Formula & Space group & Case & Method & Remark & Result & expt. \\
\hline
GaAl$_2$N$_2$P & #4 & +3% [100] uniaxial strain, lateral dimensions fixed & GLLB-SC & doubtful & hole mass (harmonic mean over directions) 0.547 m_e & - \\
LiMnPO4 & Pnma & -1.5% uniaxial strain along [001] & PBEsol & not the ground state & hole mass (harmonic mean over directions) 3.099 m_e; largest spin moment on one atom 4.501 μB; energy relative to the unstrained cell 1.244 meV/atom; uniaxial stress, positive in tension -2.202 GPa & unstrained LiMnPO4 (olivine, Pnma): ordered moment = 5.2 μB (for Mn, neutron diffraction) \\
HfZr$_2$GeO$_8$ & #38 & - & SCAN & doubtful & hole mass (harmonic mean over directions) 1.613 m_e & - \\
ordered Cd$_{0.25}$Zn$_{0.75}$S$_{0.75}$Te$_{0.125}$Se$_{0.125}$ & #6 & +3% (100) biaxial strain & LDA & - & hole mass (harmonic mean over directions) 0.272 m_e & - \\
Al$_2$GaBAs$_4$ & #111 & +2.4% (001) biaxial strain & LDA & - & hole mass (harmonic mean over directions) 0.150 m_e; energy relative to the unstrained cell 9.410 meV/atom; mean in-plane stress, positive in tension 3.118 GPa & - \\
defect chalcopyrite cadmium gallium selenide & - & -1.5% biaxial strain parallel to (001), zero out-of-plane strain & PBE & - & hole mass (harmonic mean over directions) 0.293 m_e; energy relative to the unstrained cell 3.076 meV/atom; mean in-plane stress, positive in tension -1.085 GPa & - \\
Ti$_2$Si$_3$C$_5$ & #160 & - & LDA & - & hole mass (harmonic mean over directions) 0.771 m_e & - \\
Sr2HfSnO6 & P4/mcc & - & r²SCAN+rVV10 & doubtful & hole mass (harmonic mean over directions) 2.268 m_e & - \\
ordered CdSe$_{0.5}$S$_{0.5}$ & #115 & +2% [100] uniaxial strain, lateral dimensions fixed & PBE & - & hole mass (harmonic mean over directions) 0.218 m_e & - \\
Pb$_3$SnTi$_2$O$_9$ & #65 & - & LDA & doubtful & hole mass (harmonic mean over directions) 0.471 m_e & - \\
orthorhombic MgSiN2 & Pna21 & on the lattice of MnSiN2 & LDA & - & hole mass (harmonic mean over directions) 1.417 m_e & - \\
Al$_2$CS & #160 & -2.4% (0001) biaxial strain & PBEsol & doubtful & hole mass (harmonic mean over directions) 0.513 m_e & - \\
ScGe$_2$SbSe$_5$ & #156 & - & LDA & - & hole mass (harmonic mean over directions) 0.687 m_e & - \\
ZrTi3O8 & P-4m2 & at 8 GPa & GFN1-xTB (tight binding) & doubtful & hole mass (harmonic mean over directions) 3.282 m_e & - \\
tin(IV) fluoride & #139 & -1.6% (001) biaxial strain & r²SCAN+D3(BJ) & doubtful & hole mass (harmonic mean over directions) 2.926 m_e & - \\
InGaO$_3$ & #155 & - & PBEsol & doubtful & hole mass (harmonic mean over directions) 2.056 m_e & - \\
MgZn$_5$O$_6$ & #8 & - & LDA & - & hole mass (harmonic mean over directions) 0.571 m_e & - \\
ordered NaTa$_{0.5}$Nb$_{0.5}$O$_3$ & #148 & - & PBE & doubtful & hole mass (harmonic mean over directions) 3.423 m_e & - \\
Ca2ScNbO6 & Pmm2 & - & rSCAN & doubtful & hole mass (harmonic mean over directions) 1.577 m_e & - \\
YAlN2 & P3m1 & - & PBEsol & doubtful & hole mass (harmonic mean over directions) 1.969 m_e & - \\
MgCd$_2$Se$_3$ & #4 & +0.5% axial strain in the [010] direction & mBJ & - & hole mass (harmonic mean over directions) 0.594 m_e & - \\
ordered Ga$_{0.75}$Al$_{0.25}$As$_{0.75}$Sb$_{0.25}$ & #8 & - & PBEsol & - & hole mass (harmonic mean over directions) 0.080 m_e & - \\
YGaAlN3 & Cm & +3% uniaxial strain along [100], other dimensions held & mBJ & doubtful & hole mass (harmonic mean over directions) 1.415 m_e & - \\
ordered InGa$_{0.5}$Al$_{0.5}$O$_3$ & #187 & - & LDA & - & hole mass (harmonic mean over directions) 1.745 m_e & - \\